Computed values

GGA-PBEsol predicts that Hf4MnCu (P4/mmm) ([100] axis strained uniaxially by -0.5%) has an electronic DOS in a window of about ±0.2 eV centered on the Fermi energy of 1.280 states/eV per atom, a spin polarization around the Fermi energy of -19.11 %, a largest atomic spin magnetic moment of 0.344 Bohr magnetons, a total energy per atom referenced to zero strain of 0.224 meV per atom and a longitudinal stress in uniaxial tension (+) or compression (−) of -0.811 GPa.

r2SCAN+D3(BJ) gives C6H3I2NO3 (P-1) (remark: doubtful) an electron band mass of 3.93 m_0.

DD-r2SCANH predicts that C5N4 (R3c) (at 3 GPa) has a calculated bandgap energy of 9.0 eV.

PET-OMat-S (machine-learned potential) gives HfMo3C2N2 (C2/m) a lowest Γ-point phonon frequency excluding acoustic modes (imaginary reported as negative) of 113.0 cm⁻¹.

SevenNet-0 (machine-learned potential) gives Y3BiO7 (Cmcm) a Voigt–Reuss–Hill shear modulus of 65.04 GPa, a modulus of elasticity (Hill average) of 169.3 GPa, a polycrystalline Poisson's ratio ν (Hill average) of 0.302, a polycrystalline longitudinal elastic wave velocity vl of 6.082 km s⁻¹, a S-wave velocity of the polycrystalline material of 3.241 km s⁻¹ and an elastic-constant Debye temperature TD of 443.9 K.

r²SCAN predicts that SrMgAuSi2 (I-4m2) has a volume of 20 Å^3/atom.

TM predicts that Hf2FeIr3 (Cmmm) has a net magnetic moment μ of 0.5 μ_B/atom.

r²SCAN predicts that PdCu (Pmmn) has an elastic-constant Debye temperature TD of 307.7 K.

EAM (force field) gives Fe3Ni (Immm) (pressure: 8 GPa) a volume of 11 Å^3/atom.

HISS predicts that Ba2Pt4Sn3Bi (P-4m2) has a calculated bandgap energy of 0.0 eV.

HSE predicts that Ca2In (P-62m) (remark: doubtful) has an electronic DOS in a window of about ±0.2 eV centered on the Fermi energy of 0.355 states/eV per atom.

PBEsol+DMFT gives MnZn2 (P4/mmm) (remark: not the ground state) a largest persistent d-electron local moment in the paramagnet of 2.724 Bohr magnetons and an instantaneous d-shell moment (maximum over sites) of 3.027 Bohr magnetons.

r2SCAN-L gives CsCl-type CoSi (Pm-3m) (-1.5% biaxial strain in the (001) plane) a volume of 11 Å^3/atom.

Hartree-Fock+SOC predicts that TaP (I4_1md) ([001] axis strained uniaxially by +2%) has a volume of 17 Å^3/atom.

GGA-PBEsol predicts that Nb2Ti3V4 (P-3m1) has an electronic DOS in a window of about ±0.2 eV centered on the Fermi energy of 1.310 states/eV per atom, a Voigt–Reuss–Hill shear modulus of 46.49 GPa, a modulus of elasticity (Hill average) of 126.8 GPa, a single-crystal elastic constant C11 of 222.9 GPa, a single-crystal elastic constant C12 of 102.5 GPa and a single-crystal elastic constant C13 of 133.0 GPa.

QSGW gives K2NaGeOF5 (I4mm) a calculated direct band gap of 8.685 eV.

GGA-PBEsol predicts that CuAu-type CuInS2 ([110] axis strained uniaxially by -1%) has a total energy per atom referenced to zero strain of 0.279 meV per atom and a longitudinal stress in uniaxial tension (+) or compression (−) of -0.403 GPa.

r²SCAN predicts that GaAlBP3 (Cm) has a hole effective mass (harmonic mean over directions) of 0.288 m_0, a Voigt–Reuss–Hill shear modulus of 72.70 GPa, a modulus of elasticity (Hill average) of 177.5 GPa, a polycrystalline Poisson's ratio ν (Hill average) of 0.221 and a hardness (Vickers, empirical estimate) of 10.98 GPa.

WC gives CoPt4Ni3 (I4/mmm) an E_f of -0.1 eV/atom.

SCAN+rVV10 predicts that PtTeSe4 (C2/m) (remark: doubtful: it includes the strain energy of another functional's geometry) has an E_f of -0.2 eV/atom.

PET-MAD-S 1.6 (machine-learned potential) gives Sn6GeSi5 (P3m1) a lowest Γ-point phonon frequency excluding acoustic modes (imaginary reported as negative) of 27.71 cm⁻¹.

PET-OMAD-S (machine-learned potential) predicts that CdHg3S4 (Pmm2) has a relative energy E_rel (reference: I-42m ordering) of -0.423 meV per atom.

PET-MAD-S 1.6 (machine-learned potential) predicts that Ru3Ga2B2 (Cmmm) has a lowest Γ-point phonon frequency excluding acoustic modes (imaginary reported as negative) of -49.81 cm⁻¹.

r2SCAN+D3(BJ) predicts that SrPtO3 (P6_322) (lattice parameters set to CaPtO3 values) (remark: doubtful) has an electron band mass of 1.90 m_0.